At the DFT-r2SCAN level, the (10-11) surface of YAgSSe (R-3m) (11.2 Å film) shows an E<sub>surf</sub> of 0.8 J m-2.